DFT results

In-site Ag in bixbyite diindium trioxide (In position of site symmetry C2, charge state 0) was studied in hybrid DFT (HSE06), where its nearest-neighbor Ag–O distance (2 O atoms) equals 1.98 Å, its spring constant along the Ag–O axis for each of the 2 nearest O atoms equals 12.0 eV/Å², its Ag–O distance (3rd to 4th nearest O atoms) equals 2.10 Å, its Ag–O bond-stretching force constant k (3rd–4th closest O atoms) equals 5.3 eV/Å², its d(Ag–O) for the 5th–6th nearest O atoms equals 2.54 Å and its k_stretch(Ag–O) for the 5th–6th nearest O equals 0.4 eV/Å².